amorphous SiO2 with 4.1 OH per nm², band of the Si-O stretch of O bonded to Hf and Si (mixed with the Si-O stretch of OH bonded to Si; the lower in wavenumber of 2 such; one mode per cell) at the reacting site before the step (O)2Hf(NEtMe)2* + H2O → (O)2Hf(NEtMe)(OH)* + HNEtMe (earlier: Hf(NEtMe)4 binds at O-H and loses NEtMe as HNEtMe, then the grafted group loses NEtMe as HNEtMe to another O-H), 1.5 nm² cell / DFT-PBEsol (remark: not checked against measurements; one small patch, and a learned potential made the glass) / IR intensity per cell with the field normal to the surface 37 km/mol